Br adsorbed on clean Si(100)-p(2×2) with tilted dimers, 5.1 atoms/nm², reaction HBr(g) → Br(surface) + 1/2 H2(g), 1.18 nm² surface cell by RPBE//r2SCAN+rVV10 (remark: r2SCAN+rVV10 missed its lab check on metals) -> mean energy change of the reaction on going from zero to this coverage -1.47 eV
the gas-phase reaction HfCpCl3 + Si(OH)(OSiH3)3 → Hf(OSi(OSiH3)3)CpCl2 + HCl, second reactant: a molecular model of a lone silanol; surface modeled: silica by transition-state theory with Eckart tunneling on PBE0-D3(BJ)//ωB97X-D3(BJ) (remark: not checked against measurements; overstated, as the saddle lies below the reactants) -> log10 of the high-pressure-limit rate constant (cm³ molecule⁻¹ s⁻¹) at 100 °C -17.1, log10 of the high-pressure-limit rate constant (cm³ molecule⁻¹ s⁻¹) at 200 °C -17.2, log10 of the high-pressure-limit rate constant (cm³ molecule⁻¹ s⁻¹) at 300 °C -17.3, log10 of the high-pressure-limit rate constant (cm³ molecule⁻¹ s⁻¹) at 400 °C -17.3
amorphous phase of In-Ga-Zn-O with 1:2:1 cation stoichiometry, In atom (bonded to 5 O; 2.90 Å from the defect) at an O vacancy holding one H (charge -1; as H on metal; the missing O was bonded to 1 In and 2 Ga; nearest metals Ga at 1.9 Å, In at 2.5 Å, Ga at 2.7 Å, In at 3.0 Å and In at 3.6 Å) by LAK on r2SCAN geometries (remark: such values missed their lab check, which had only other elements; a learned potential made the glass; metals trap two of the electrons, and in HSE06 such forms are almost never as stable as charge +1; includes a lasting rearrangement of the glass; the sign means little, as η is near 1) -> C_Q(¹¹⁵In) -149 MHz
Co6 cluster on Ru(0001), most stable of the structures adsorbed flat by r2SCAN+rVV10 -> shortest intracluster Co–Co distance 2.50 Å, shortest distance to a surface Ru atom 2.44 Å, total Bader charge of the cluster 0.74 e, Hirshfeld net spin population N↑ − N↓ of the cluster 12.6 Bohr magnetons, adhesion energy of the cluster to the support, without cluster relaxation energy (positive = attractive) 15.24 eV
a parallel bilayer of HfSe2 on GaSe midway between AbbA BcA and AbbA CaB stacking, sites lettered from the bottom, anions in capitals, strained to a common lattice by rev-vdW-DF2 (remark: not checked against measurements; sensitive to the choice of valence shells) -> total-energy difference E_tot − E_tot(AbbA BcA) 20.39 meV per unit cell, interlayer gap Δz between the interfacial atomic planes 3.253 Å
the aqueous conversion of [In(CH4N2S)(H2O)5]³⁺ (octahedral, singlet, ligand bound by 1 S) to [In(CH4N2S)(H2O)6]³⁺ (pentagonal bipyramidal, singlet, ligand bound by 1 S), balanced by liquid water; ligand, in any protonation state: thiourea by ωB97M-V/SMD//B3LYP-D4 with no outer waters (remark: not checked against measurements) -> standard Gibbs free energy change at 25 °C 19.5 kJ mol⁻¹
gas-phase dissociation TeMe(NHMe) → TeMe + NHMe by r2SCAN-D4//ωB97X-D3(BJ) (remark: not checked against measurements) -> D_0 1.74 eV
a regular C-C bond with added O near the interface of SiO2 on the polar faces of 4H-SiC (model 4), 1.1 Å into the 4H-SiC from interface 1, the Si face, (0001), of 4H-SiC against SiO2 by r2SCAN (remark: one site in one model; the passivant doesn't stay bonded at the defect; the defect moves or rebonds away from this site; includes a wider rearrangement of the stack; the same calculation in HSE06 missed its lab check) -> defect level (+2/0) above E_V of 4H-SiC 0.51 eV
additional Al atom in BPSG containing three B and two P atoms for every 14 Si atoms, charge +1, Fermi level at the gap centre, ⟨lowest-energy site⟩ averaged over the simulation cells by r2SCAN+rVV10 on r2SCAN geometries (remark: not checked against measurements; the glass is a bond-switching model) -> E_sol vs. bulk Al -1.99 eV, solution energy with a gas-phase Al atom as reference -5.73 eV
gaseous N,N-dimethylpropylamine (NMe2Pr), N atom (bonded to 3 C), in the isolated-molecule limit by HSE06 ΔSCF on r2SCAN+rVV10 geometries -> N 1s core ionization energy (vacuum-level reference, calibrated using one measured peak) 404.56 eV, N 1s CLS relative to N coordinated to 3 H in an isolated NH₃ molecule -0.96 eV
Br⁻ formation from gas-phase TaOBr⁻ by neutral loss of TaO by ωB97M-V//ωB97X-D3(BJ) (remark: not checked against measurements) -> dissociation energy (T = 0 K) 2.26 eV
saddle point for O migration into the Al/Sc-terminated (111) surface of Al₃Sc, 1.1 O/nm², most stable subsurface site at depth ≤ 2.15 Å ↔ most stable site at depth 2.15–4.3 Å by rev-vdW-DF2 -> O z-coordinate relative to the top atoms of the clean slab (positive towards vacuum) -2.79 Å, nearest O–Al separation 1.83 Å, nearest O–Sc separation 2.12 Å, Bader charge on O -1.77 e
4H-silicon carbide, fluorine at the carbon position, 4H phase, F displaced from the C h site on relaxation, -1 charge state, 1×10²⁰ defects per cm³, without scattering by free carriers, isotropic average by HSE06 (partly with r2SCAN force constants) + T-matrix and Boltzmann transport (remark: the same calculation in r2SCAN missed its lab check on dopants that give free carriers; from a small supercell, whose images affect the defect strongly) -> lattice thermal conductivity at 300 K with defect scattering from the mass difference only 456 W m-1 K-1
romarchite (tin monoxide), nitrogen at the oxygen position, charge state -1 by r2SCAN -> Sn Bader charge (mean of 4 atoms, 2.2 Å from defect centre) 1.25 e, O Bader charge (mean of 4 atoms, 2.8 Å from defect centre) -1.32 e, O Bader charge (mean of 4 atoms, 3.8 Å from defect centre) -1.32 e, Sn Bader charge (mean of 3 atoms, 4.2 Å from defect centre) 1.31 e
neutral Rh atom interacting with a neutral Ir atom in vacuum, lowest electronic state located, positive if the negative end points away from Ir by scalar-relativistic r2SCAN -> μ at 1.5 Å separation 0.22 D, μ at 1.6 Å separation 0.16 D, μ at 1.8 Å separation -1.73 D, μ at 2 Å separation -1.23 D, μ at 2.2 Å separation -1.69 D
reaction ZrFCl₂(g) → ZrFCl(g) + Cl(g) by r2SCAN-D4//ωB97X-D3(BJ) (remark: not checked against measurements) -> D_0 5.36 eV
amorphous-phase Si₄O₅N₂, one He atom, lowest-energy interstitial site of one cell, centre 2.86 Å from the nearest pristine host atom, shortest contact with the host He···O 2.87 Å, static configuration by r2SCAN+rVV10 (remark: a learned potential made the glass) -> rigid-host harmonic ω_max of the guest 150 cm^-1, 2nd highest harmonic eigenfrequency of the guest with the glass immobilised 110 cm^-1, harmonic wavenumber ν̃ of the 3rd highest guest mode in a rigid glass matrix 70 cm^-1
bare Ag(111), ordered monolayer of the thiol C11H24S (R-SH → RS* + ½ H2, R = undecyl), 3.97 molecules per nm², 2 per cell by r2SCAN+rVV10 on rev-vdW-DF2 geometries (remark: not checked against measurements; without the metal adatoms that real thiolates bind) -> energy of reaction per attached molecule starting from the unfunctionalised substrate and the gas (negative if downhill) -1.73 eV
added Bi atom in a-Si₃N₄, +1 charge state, average over supercells by PBEsol on r2SCAN geometries (remark: not checked against measurements; a learned potential made the glass; the guest binds to a flaw of the glass in some cells; a lower path may be missing) -> migration barrier over 10 Å from the lowest-energy site 5.21 eV
an adlayer of N(CH3)3 on Al/Rh-terminated RhAl(110), 1.01 nm² cell by optB88-vdW//rev-vdW-DF2 (remark: not checked against measurements) -> average E_ads at 1.0 adsorbates/nm², negative for exothermic adsorption -1.12 eV, average E_ads at 2.0 adsorbates/nm², negative for exothermic adsorption -1.04 eV, average E_ads at 3.0 adsorbates/nm², negative for exothermic adsorption -0.81 eV
a-Ga₂O₃:H_i, 180-atom model no. 4 by HSE06 (relaxed in HSE06) (remark: a learned potential made the glass; not checked against measurements; the RPA puts such levels lower in energy) -> energy below the CB edge at which the formation energies of the most stable +1 site and the most stable -1 site cross (hydride only for charge -1) 0.09 eV, +1/-1 transition level depth below the conduction band edge, from the global-minimum site of each charge state 0.10 eV
reaction of HF with S(GeH₃)(GeH₂OH) in water to give GeH₂F(OH) and SH(GeH₃), non-ionized species at 1 mol·L⁻¹ in pure water, solvent not modeled explicitly by LC-ωPBE-D3(BJ)/SMD//B3LYP-D4 (remark: checked against only a few measurements; the continuum hydrates HF too weakly) -> Gibbs free energy of reaction at 25 °C -20.6 kJ mol⁻¹
wurtzite aluminum nitride, complex formed by a vacancy on the nitrogen sublattice and carbon at the nitrogen position, charge +1, spin 1/2, about Cs symmetry, nucleus: Al with 2 N at 1.84 Å and 1 C at 1.85 Å, 3.47 Å from the atom with the most spin by HSE06 (remark: the isotropic part lacks core polarization) -> ²⁷Al principal hyperfine constant A_ii (smallest in magnitude) -14.0 MHz, ²⁷Al principal hyperfine constant A_ii (middle in magnitude) -24.4 MHz, largest-magnitude principal value of the ²⁷Al hyperfine tensor -26.8 MHz
gaseous ZnCl, name: zinc monochloride by ωB97X-D3(BJ) -> R_Zn–Cl 2.156 Å